First-principles data

r2SCAN shifted to the HSE06 gap + SOC run on PbZnP2O7 in #14 finished: long-wavelength refractive index = 1.80, ion-clamped dielectric constant = 3.24, 589 nm refractive index = 1.83, birefringence Δn at long wavelengths = 0.028, Δn at 589 nm = 0.029, Abbe number Vd = 41
r2SCAN run on La2HgC2 in C2/c finished: calculated bandgap energy = 0.00 eV
r2SCAN run on intermetallic FeNi3Al4 in #123 finished: real dielectric function ε1(633 nm) = -3.1, imaginary part of the relative permittivity at 633 nm = 12
r2SCAN run on nickel aluminum silicide (Ni8Al2Si) in #12 finished: plasma frequency = 4.21 eV, vF,rms = 3.12 ×10⁵ m/s, ρλ = 9.68 ×10⁻¹⁶ Ω m², minimum plasma frequency = 3.86 eV, largest principal plasma frequency = 4.73 eV, ρλ product along the best axis = 8.24 ×10⁻¹⁶ Ω m²
r2SCAN run on hafnium titanium antimonide (Hf3Ti2Sb3) in #193 finished: ΔHf = -0.57 eV per atom
r2SCAN run on CaCePt2As2 in P-3m1 finished: average Ca Bader charge = 1.47 e, average Ce Bader charge = 1.71 e, average Pt Bader charge = -1.01 e, average As Bader charge = -0.58 e
HSE06 run on NaY(BH4)4 (sodium yttrium borohydride) in #63 finished: calculated direct gap Eg^dir = 7.05 eV, calculated band-gap energy (incl. SOC) = 7.05 eV
r2SCAN + SOC run on K4Ru2OCl10 in I4/mmm finished: r2SCAN band gap with spin-orbit coupling = 0.70 eV